Computed values

Within rev-vdW-DF2, BH2OH adsorbed on Mo(111) is found to have a zero-point energy change on adsorption of -0.03 eV, a net Bader charge on the adsorbate of -0.82 e, a work function change on adsorption (one adsorbate per 1.2 nm²) of -0.16 eV and a highest harmonic wavenumber of the adsorbate of 3583 cm-1. Within rev-vdW-DF2, CH2NH2* → CH2NH* + H* on Co(0001) (remark: not checked against measurements) is found to have a reaction energy (each species adsorbed separately) of -0.25 eV.